Q: What does LAK on r²SCAN geometries give for MgZnO2 in space group Pmc2₁ with 3.12% Si substitution on the Mg sublattice, 6.6×10²⁰ cm⁻³ (neutral dopants arranged periodically in an ordered alloy, fixed undoped r2SCAN cell, without spin-orbit interaction) (remark: not checked against measurements)?
A: The Fermi level above the conduction band edge (undoped host with as many electrons in jellium) is 1.087 eV.

Task: estimate the LAK on r²SCAN geometries result for heavily P-doped ZnO (P6₃mc) at a doping level of 5.9×10²⁰ cm⁻³ (1.39% of Zn replaced) (ordered doping, neutral 3m-symmetry centers, lattice parameters constrained to undoped r2SCAN values, excluding spin-orbit coupling) (remark: not checked against measurements).
Answer: Fermi level above the conduction band edge (undoped host with as many electrons in rigid bands) 1.437 eV and density of states at the Fermi level (undoped host with as many electrons in rigid bands) 2.6e+21 per eV per cm³

Q: What does LAK on r²SCAN geometries give for InAlP2 (P-4m2) with 1.56% Se substitution for P (3.4×10²⁰ cm⁻³) (neutral dopants arranged periodically in an ordered alloy, fixed undoped r2SCAN cell, without spin-orbit interaction) (remark: not checked against measurements; the sampled k-points may miss some valleys)?
A: The Fermi level above the conduction band edge (undoped host with as many electrons in jellium) is 0.171 eV.

Task: estimate the TASK on r²SCAN geometries result for InGaZnO4 (R3m) containing 1.4×10²¹ cm⁻³ of Br_O defects (2.78% of O sites) (separate Ga and Zn layers, neutral dopants (periodic supercell), site neighbored by 1 Ga and 3 Zn, pristine r2SCAN lattice, site symmetry C_s, spin-orbit coupling excluded) (remark: not checked against measurements).
Answer: Fermi level above the conduction band edge (undoped host with as many electrons in rigid bands) 1.249 eV and density of states at the Fermi level (undoped host with as many electrons in rigid bands) 2.1e+21 per eV per cm³

Q: What does DFT (r2SCAN) give for H-doped InGaZnO4 (R3m, 1% of O sites, 4.9×10²⁰ cm⁻³) (layered host with Ga and Zn in separate planes, neutral periodic dopants, site surrounded by 1 Ga and 3 Zn, undoped r2SCAN lattice kept, no SOC) (remark: not checked against measurements)?
A: The Fermi level above the conduction band edge (undoped host with as many electrons in rigid bands) is 0.788 eV and the density of states at the Fermi level (undoped host with as many electrons in rigid bands) is 1.1e+21 per eV per cm³.

Task: estimate the TASK on r²SCAN geometries result for InN (hexagonal, P63mc) with 6.25% S occupancy on the N site (2.0×10²¹ cm⁻³) (periodic neutral impurities, r2SCAN lattice of the undoped host, spin-orbit coupling neglected) (remark: not checked against measurements).
Answer: Fermi level above the conduction band edge 2.016 eV

Q: What does HSE06 on r²SCAN geometries give for AlP (F-43m) with Se replacing 3.12% of the P atoms (7.6×10²⁰ cm⁻³) (periodic neutral impurities, r2SCAN lattice of the undoped host, spin-orbit coupling neglected) (remark: not checked against measurements)?
A: The Fermi level above the conduction band edge is 0.343 eV.

Task: estimate the TASK on r²SCAN geometries result for Zr-doped InGaZnO4 (R3m, 4% of In sites, 4.9×10²⁰ cm⁻³) (gallium and zinc occupying different crystal layers, neutral dopant superlattice, r2SCAN cell parameters of the undoped host, SOC excluded) (remark: not checked against measurements).
Answer: Fermi level above the conduction band edge (undoped host with as many electrons in jellium) 0.718 eV

Q: What does TASK on r²SCAN geometries give for SrTiO3 in the cubic Pm-3m structure with 4.17% of the O atoms replaced by Cl (2.1×10²¹ cm⁻³) (periodic neutral impurities, r2SCAN lattice of the undoped host, spin-orbit coupling neglected) (remark: not checked against measurements; forms that distort the whole host were lower)?
A: The Fermi level above the conduction band edge (undoped host with as many electrons in jellium) is 0.210 eV.

Q: What does DFT (r2SCAN) give for GaP (F-43m) with S replacing 1.56% of the P atoms (3.9×10²⁰ cm⁻³) (periodic neutral impurities, r2SCAN lattice of the undoped host, spin-orbit coupling neglected) (remark: not checked against measurements; the sampled k-points may miss some valleys)?
A: The Fermi level above the conduction band edge is 0.133 eV.